DFT results

HSE predicts that BaUON2 [P4/mmm] has a calculated least direct gap of 1.44 eV, a calculated band gap with spin-orbit coupling of 1.13 eV and a calculated least direct gap with spin-orbit coupling of 1.13 eV.
r²SCAN predicts that SrGa3 [P6_3/mmc] has a colour CIELAB (L*) of 82, a colour CIELAB (a*) of -2, a colour CIELAB (b*) of 5 and a colour CIELAB (C*) of 5.
r²SCAN gives LuVO4 [P4/nbm] a quadrupole coupling size (V) of 10.4 MHz, a highest NQR line (V) of 2.22 MHz, a field gradient Vzz (O) of -4.18 ×10²¹ V/m², a field gradient's asymmetry (O) of 0.65, a quadrupole coupling size (O) of 2.59 MHz and a highest NQR line (O) of 0.726 MHz.
r²SCAN+rVV10 predicts that BaAu2Br8 [I422] has an electron effective mass of 0.64 electron masses.
r²SCAN predicts that Y2ScGe2 [P4/mbm] has a log moment slope with log volume of 0.70 and a hydrostatic bulk modulus of 82.5 GPa.
HSE predicts that Hg2P2O7·2H2O [P-1] has a calculated least direct gap of 3.85 eV, a calculated band gap with spin-orbit coupling of 3.74 eV and a calculated least direct gap with spin-orbit coupling of 3.82 eV.
r²SCAN predicts that Mg2Ni3Ir [R-3m] (remark: metallic, and in good metals electrons carry most of the heat) has a bulk over shear modulus of 2.03, a longitudinal sound speed of 5.47 km/s, a transverse sound speed of 2.99 km/s, a mean sound speed of 3.33 km/s, a Debye temperature of 416 K and a minimum lattice thermal conductivity of 1.1 W/(m K).
r²SCAN gives MnPtCuGa [F-43m] a magnetic moment of 0.97 μB per atom.
r²SCAN predicts that Ti4Al2CN [P-3m1] has a unscreened plasma energy of free electrons of 3.34 eV, a least unscreened plasma energy over polarisations of 2.67 eV, a lowest plasmon of 15.99 eV, a sunlight absorbed by an opaque piece of 48 %, a daylight through a 10 nm film of 26 % and a width of hyperbolic range of 0.00 eV.
r²SCAN predicts that Sr3Pd2Cu3 [Cmcm] has a mean Bader charge (Sr) of 1.35 e, a mean Bader charge (Pd) of -1.13 e and a mean Bader charge (Cu) of -0.59 e.
r²SCAN predicts that Au3Ge2Sb2 [P-1] has a plasma frequency of 7.33 eV, a rms Fermi velocity of 10.6 ×10⁵ m/s, a resistivity times mean free path of 10.4 ×10⁻¹⁶ Ω m², a lowest plasma frequency of 5.90 eV, a highest plasma frequency of 8.01 eV and a resistivity times mean free path along best axis of 8.68 ×10⁻¹⁶ Ω m².
r²SCAN predicts that La2V3Ge4 [P2_1/c] has a nearest neighbours (V–Ge) of 2.60 Å and a nearest neighbours (La–Ge) of 2.98 Å.